{"formula": "F-terminated α-quartz SiO2(0001) (9.7 F/nm²)", "case": "etch step (*O)SiF3 + HF(g) → *OH + SiF4(g) (HF breaking the last Si-O back bond; once the site has reacted with 1 HF), 1.44 nm² surface cell", "xc": "transition-state theory on rev-vdW-DF2//r²SCAN+rVV10", "remark": "r2SCAN+rVV10 missed its lab check on barriers", "log₁₀ of the barrier-crossing rate (s⁻¹ per free site) from the gas phase at 25 °C and 1 Torr": -11.1, "log₁₀ of the barrier-crossing rate (s⁻¹ per free site) from the gas phase at 250 °C and 1 Torr": -5.6, "log₁₀ of the barrier-crossing rate (s⁻¹ per free site) from the gas phase at 600 °C and 1 Torr": -2.5, "log10 of the rate constant in s⁻¹ for passage from the adsorbed state through the TS at 25 °C": -5.3, "log10 of the rate constant in s⁻¹ for passage from the adsorbed state through the TS at 250 °C": 1.6}
{"formula": "the aqueous equilibrium [Mg(H2O)6]²⁺ + C2H4O7P2⁴⁻ ⇌ [Mg(C2H4O7P2)(H2O)4]²⁻ + 2 H2O", "case": "ligand, in any protonation state: 1-hydroxyethane-1,1-diphosphonate", "xc": "LC-ωPBE-D3(BJ)/SMD//B3LYP-D4 with no outer waters", "remark": "the same calculation in ωB97M-V/SMD missed its lab check; the method's mean absolute error on like measurements is 8.8 log units", "log10 K_assoc at T = 25 °C": 26.7}
{"formula": "wurtzite ZnO with Na on 8.33% of the cation sites and Ga on 8.33% of the cation sites", "case": "stress-free, one quasi-random Zn40Na4Ga4O48 cell, single domain", "xc": "r²SCAN+rVV10", "remark": "this method missed its lab check", "piezo coefficient d33 [pm/V]": 15.1, "piezo coefficient d31 [pm/V]": -6.9, "piezo coefficient d15 [pm/V]": -14.0, "clamped-film piezoelectric coefficient d33,f along c [pm/V]": 7.24}
{"formula": "interstitial N at the coincidence interface of B20 CoSi(001) with Ta-terminated WC-type TaN(0001)", "case": "one solute atom per 1.54 nm², matched at 8:21 surface cells, rotated by 0°, TaN strained by -0.5% and -1.5%", "xc": "RPBE", "remark": "the same calculation in r2SCAN missed its lab check; an idealized interface, with no sites tried inside the TaN; the interface was relaxed in a higher electronic state; the host has moments that may be an artifact; the conductor would break within itself first", "solute-induced change in the work of separation per solute atom in the Rice-Wang model, solute on the TaN side after fracture (negative = embrittling) [eV]": -1.84}
{"formula": "Al adatom on Al-terminated Cmmm Al2Ti(001)", "case": "ideally cleaved at the most stable terminating plane, a shorter than b", "xc": "r2SCAN", "remark": "this method missed its lab check on pure metals' adatoms; this ideal face wouldn't be stable in equilibrium", "diffusion barrier Em along [100] [eV]": 0.61, "migration barrier along [100] relative to the lowest metastable state on the path [eV]": 0.13, "migration barrier perpendicular to [100] [eV]": 1.08}
{"formula": "gas-phase dissociative ionization e⁻ + InMePh → InPh + CH3⁺ + 2 e⁻", "xc": "B2GP-PLYP-D3(BJ)//ωB97X-D3(BJ)", "remark": "not checked against measurements", "thermochemical threshold at 0 K [eV]": 10.72}
{"formula": "bare non-crystalline InGaZnO4", "case": "surface In atom (bonded to 3 O, and to C of the adsorbate; 0.5 Å below the adsorbate-free surface's top heavy atom) beside reacted MgCp2 (split into C5H5Mg (on O and Zn) and C5H5 (on In)), θ = 0.86 nm⁻²", "xc": "HSE06 ΔSCF on r²SCAN+rVV10 geometries", "remark": "its lab check passed, but had no case like this; one small patch, and a learned potential made the glass; its calibration, in a metal, may not carry over; other products may be lower", "In 3d5/2 core-electron binding energy (CEBE) from the adsorbate-free substrate's vacuum level on a scale anchored to one measured line [eV]": 450.28}
{"formula": "isolated In adatom on an unsupported hBN monolayer", "xc": "r²SCAN+rVV10", "remark": "not checked against measurements", "binding energy of the free neutral atom to the sheet (positive if bound) [eV]": 0.32}
{"formula": "polar orthorhombic HfO2 (space group 29) with a cation-site Ce fraction of 6.25%", "case": "(111)-oriented film at -3% epitaxial strain, biaxial, one Hf30Ce2O64 special quasirandom structure, uniform switching through the t-phase", "xc": "r2SCAN", "remark": "not checked against measurements", "polarization switching barrier [meV per formula unit]": 40.5, "reaction energy of polarization switching, E_final − E_initial, without dopant rearrangement [meV per formula unit]": 12.1, "Ps = ΔP/2 along the c axis [μC/cm2]": 54.8}
{"formula": "rock-salt tin antimonide", "sg": "Fm-3m", "case": "relaxed using the r2SCAN functional", "xc": "r²SCAN + spin-orbit coupling + Boltzmann transport with a constant relaxation time", "remark": "the same calculation in r2SCAN missed its lab check on Hall coefficients for a constant mean free path; without dispersion, so weakly bound layers or chains may lie too far apart", "ordinary RH at 295 K (low-field limit, negative if electron-like) [×10⁻¹⁰ m³/C]": -1.85}
{"formula": "gaseous SiH2", "case": "name: silylene", "xc": "PBE0-D3(BJ)//ωB97X-D3(BJ)", "vertical ionization energy [eV]": 9.34, "adiabatic IP [eV]": 8.93}
{"formula": "the reaction RuCl2(CO)* → RuCl(CO)* + Cl* on Ru/Si-terminated CsCl-type RuSi(110)", "xc": "harmonic transition-state theory on rev-vdW-DF2", "remark": "this method missed its lab check on barriers; the saddle has no imaginary mode on a rigid slab", "log10 k_fwd (s⁻¹) at 200 °C": 10.8, "log10 k_fwd (s⁻¹) at 300 °C": 11.2, "log10 k_fwd (s⁻¹) at 400 °C": 11.5, "base-10 logarithm of the per-site reverse rate constant in s⁻¹ at 300 °C and unit coverages": 11.4}